stannite-type Cu2ZnSiTe4 was studied in PBEsol, where its lowest optical phonon at the zone centre (negative if imaginary) equals 52.62 cm⁻¹, its mean lattice thermal conductivity at 300 K equals 9.714 W/(m K), its lattice thermal conductivity across the c axis at 300 K equals 10.14 W/(m K), its lattice thermal conductivity along the c axis at 300 K equals 8.860 W/(m K) and its mean lattice thermal conductivity at 300 K with a single isotope of each element equals 10.00 W/(m K).
BaSe2S (space group No. 9) was studied in r2SCAN (remark: doubtful: it relaxed to a cell whose proportions differ from the given one's by over 8%), where its lowest optical phonon at the zone centre (negative if imaginary) equals 31.88 cm⁻¹.
Within PBEsol, PdPbF6 (space group R-3) (+2% biaxial strain in the (0001) plane, other dimensions held) is found to have a lowest optical phonon at the zone centre (negative if imaginary) of 78.75 cm⁻¹, a mean electronic relative permittivity of 3.979 and a long-wavelength refractive index (mean over directions) of 1.995.
VTe2 (space group No. 160) was studied in LDA, where its lowest optical phonon at the zone centre (negative if imaginary) equals 96.05 cm⁻¹.
Within r2SCAN, Ti7Ge (space group Pm-3) (on the lattice of V7Ge) is found to have a lowest optical phonon at the zone centre (negative if imaginary) of 69.40 cm⁻¹.
AgCNS (space group No. 58) ((001) in-plane biaxial strain of +1.5%) was studied in r2SCAN, where its lowest optical phonon at the zone centre (negative if imaginary) equals 13.94 cm⁻¹.
Within rev-vdW-DF2, α-TiAu (ε = +2.4% along [001], all other strain components zero) is found to have a lowest optical phonon at the zone centre (negative if imaginary) of 97.81 cm⁻¹.
Within r2SCAN, Tl2PbCl6 (space group No. 164) is found to have a lowest optical phonon at the zone centre (negative if imaginary) of -28.94 cm⁻¹.
MgMnCo2 (space group No. 123) ((001) in-plane biaxial strain of -1.5%) was studied in HSE06 (remark: doubtful: it relaxed to a cell whose proportions differ from the given one's by over 8%), where its lowest optical phonon at the zone centre (negative if imaginary) equals 121.3 cm⁻¹.
Within SevenNet-0 (machine-learned potential), BaCoNiAs2 (space group I-4m2) (on the lattice of BaCoNiP2) is found to have a lowest optical phonon at the zone centre (negative if imaginary) of 90.00 cm⁻¹.
Ta2HfAl9 (space group No. 69) was studied in PBEsol, where its lowest optical phonon at the zone centre (negative if imaginary) equals 99.56 cm⁻¹, its electron-phonon coupling constant λ equals 0.156 and its electrons' mean free path at 300 K equals 16.22 nm.
TiAg (space group No. 51) ((010) in-plane biaxial strain of +1.2%) was studied in PBEsol, where its lowest optical phonon at the zone centre (negative if imaginary) equals 85.72 cm⁻¹.
Within rVV10, ZrTiTe4 (space group No. 12) (+2.4% uniaxial strain parallel to [100]) is found to have a lowest optical phonon at the zone centre (negative if imaginary) of 49.53 cm⁻¹.
CuAgAl2C2O2Cl8 (space group No. 1) (-0.75% uniaxial strain parallel to [010]) was studied in r²SCAN+D3(BJ), where its lowest optical phonon at the zone centre (negative if imaginary) equals 28.35 cm⁻¹.
Within rVV10, Ge2As2Te5 (space group No. 164) ((10-10) in-plane biaxial strain of -2.4%) is found to have a lowest optical phonon at the zone centre (negative if imaginary) of -87.81 cm⁻¹.
Within PET-MAD-S 1.6 (machine-learned potential), Mg2Cd2ZnSe5 (space group I-4m2) is found to have a lowest optical phonon at the zone centre (negative if imaginary) of 38.33 cm⁻¹, a mean lattice thermal conductivity at 300 K of 5.808 W/(m K), a lattice thermal conductivity across the c axis at 300 K of 6.842 W/(m K) and a mean lattice thermal conductivity at 300 K with a single isotope of each element of 6.009 W/(m K).
NbCuNi6 (space group No. 65) was studied in r2SCAN, where its lowest optical phonon at the zone centre (negative if imaginary) equals 88.34 cm⁻¹.
Within HSE06, TiGa2Al3 (space group P-4m2) is found to have a lowest optical phonon at the zone centre (negative if imaginary) of 88.73 cm⁻¹.
Within SevenNet-0 (machine-learned potential), cubic antiperovskite Sr3GeO is found to have a lowest optical phonon at the zone centre (negative if imaginary) of 42.06 cm⁻¹.
TaW2MoSi8 (space group No. 47) was studied in PBEsol, where its lowest optical phonon at the zone centre (negative if imaginary) equals 143.9 cm⁻¹, its electron-phonon coupling constant λ equals 0.224 and its electrons' mean free path at 300 K equals 11.31 nm.
hafnon (HfSiO4) (+0.5% uniaxial strain parallel to [001]) was studied in PBEsol, where its lowest optical phonon at the zone centre (negative if imaginary) equals 136.8 cm⁻¹.
BiSbSeTe2 (space group P2/m) (-1.5% uniaxial strain along [010]) was studied in r²SCAN+D3(BJ), where its lowest optical phonon at the zone centre (negative if imaginary) equals 40.11 cm⁻¹.
VWS3Se (space group No. 156) (with the lattice vectors of TaWS3Se) was studied in rVV10, where its lowest optical phonon at the zone centre (negative if imaginary) equals 20.37 cm⁻¹.
Within r2SCAN, Ca2ZnWO6 (space group I4/m) is found to have a lowest optical phonon at the zone centre (negative if imaginary) of -139.2 cm⁻¹, a mean electronic relative permittivity of 4.494 and a long-wavelength refractive index (mean over directions) of 2.120.